DFT results

r2SCAN with spin–orbit coupling run on CuTcCl6 in C2/m finished: MAE/V = 0.44 MJ/m³
r2SCAN+rVV10 run on film of monoclinic Ni3Sn4 (100) on orthorhombic zinc silicon nitride (120) (remark: this method failed a lab check: work of separation) finished: work of separation = 1.78 J/m^2
r2SCAN with spin–orbit coupling run on Fe5Ti6Ge in Immm finished: MAE/V = 0.039 MJ/m³, magnetocrystalline anisotropy (MCA) = 0.0081 meV per magnetic atom
r2SCAN+rVV10 run on RhBa6S2Br3 in C2/m finished: D(E_F) = 0.52 per eV per atom, bare Sommerfeld coefficient = 14.6 mJ/(mol K²)